Calculated properties

Task: estimate the PBEsol on rescaled r2SCAN geometries result for the substitutional-interstitial Ta-N pair (Ta on the Ru site) in ruthenium [P63/mmc] (96-site supercell, pair separation 3.63 Å, 2 common host neighbors, N coordinated by 6 Ru) (remark: not checked against measurements).
Answer: E_bind (> 0 attractive, < 0 repulsive) 0.084 eV

Task: estimate the PBEsol on rescaled r2SCAN geometries result for a pair of fluorine atoms substituting for molybdenum in off-center positions in molybdenum [Im-3m] (108-atom supercell, F–F distance 2.30 Å, site separation 3.15 Å, 2 common host neighbours, the two F coordinated by 4 and 5 Mo) (remark: the same calculation in r2SCAN missed its lab check on indium's pairs in Cu and Ag; may include binding to the vacancy beside F; the interaction reaches far, so further shells and periodic images may matter).
Answer: E_bind (> 0 attractive, < 0 repulsive) 1.443 eV